DFT results

Crystal & Space group & Case & Theory & Density of states within about 0.4 eV of the Fermi level [states/eV per atom] \\
\hline
intermetallic Ti$_5$MoCu$_2$ & #139 & neutral vacant Cu site, 32-atom cell & HSE06 & 0.950 \\
intermetallic Ba$_3$Mg$_2$Zn & #123 & neutral Ba on the Mg site, 24-atom cell & LDA & 0.885 \\
V$_5$RhSi$_2$ (vanadium rhodium silicide) & #115 & - & LAK & 0.614 \\
TaCuGe$_2$ (tantalum copper germanide) & #129 & neutral Cu on the Ta site, 32-atom cell & r²SCAN+SOC & 0.235 \\
BaMgZn2Ga2 & P-3m1 & - & PBEsol & 0.451 \\
intermetallic Sr$_2$AuZn$_4$Sn$_3$ & #115 & neutral vacant Zn site (site 3 of 3), 30-atom cell & PBEsol & 0.360 \\
intermetallic Hf$_3$Zr$_3$FeBi$_2$ & #157 & - & r²SCAN+SOC & 0.847 \\
intermetallic Au$_4$CuInSn$_6$ & #146 & - & PBEsol & 0.387 \\